Calculated properties

crystal & space group & system & theory & remark & magnetization M [μ_B/atom] \\
\hline
EuAuZn2Ge & I4mm & - & r²SCAN & - & 1.4 \\
MnRu4Pb3 & I4/mmm & +1.6% biaxial strain in the (001) plane, other dimensions held & HISS & - & 0.0 \\
CsMnFeCl6 & P-31c & - & WC & not the ground state; doubtful: the smearing may have much effect on the result & 1.1 \\
Ba2EuSb2 & P-3m1 & - & WC & - & 1.4 \\